Computed values

When MnIn(PO4)2 in P-1 is calculated with r²SCAN+U, the mass density is 4.32 g/cm^3.
We ran r2SCAN meta-GGA on K2NiF4-type Ca2GeO4 in I4/mmm and found that its mass density is 4.42 g/cm^3, its energy above the lowest-energy combination of other phases is 99 meV/atom and its cohesive energy (E_coh) is 5.48 eV atom⁻¹. As measured, it has a density of 4.42 g/cm³ (K2NiF4 type, 298 K, X-ray density, X-ray powder diffraction).
We ran r²SCAN+U+rVV10 on CuO2 (copper oxide) in P2_1/c and found that its mass density is 5.43 g/cm^3 and its energy above the lowest-energy combination of other phases is 138 meV/atom.
When intermetallic Fe2VAl in F-43m is calculated with r2SCAN meta-GGA, the mass density is 6.13 g/cm^3, the energy above the lowest-energy combination of other phases is 134 meV/atom, the cohesive energy (E_coh) is 4.53 eV atom⁻¹ and the total density of states (TDOS) at EF is 0.77 per eV per atom.
When K9HC13O(OH)8 in P1 is calculated with r²SCAN+rVV10, the mass density is 2.20 g/cm^3, the energy above the lowest-energy combination of other phases is 45 meV/atom and the cohesive energy (E_coh) is 4.83 eV atom⁻¹.
When intermetallic Hf2Cd3In2Sn in Pmmm is calculated with r2SCAN meta-GGA, the mass density is 10.21 g/cm^3, the energy above the lowest-energy combination of other phases is 78 meV/atom, the cohesive energy (E_coh) is 3.13 eV atom⁻¹ and the total density of states (TDOS) at EF is 0.36 per eV per atom.
We ran r2SCAN meta-GGA on YIrGe (yttrium iridium germanide) in Pnma and found that its mass density is 10.49 g/cm^3, its cohesive energy (E_coh) is 6.06 eV atom⁻¹ and its total density of states (TDOS) at EF is 0.321 per eV per atom.
We ran r2SCAN meta-GGA on Li8Al2S7 (lithium aluminum sulfide) in P-1 and found that its mass density is 1.74 g/cm^3, its energy above the lowest-energy combination of other phases is 49 meV/atom and its cohesive energy (E_coh) is 3.83 eV atom⁻¹.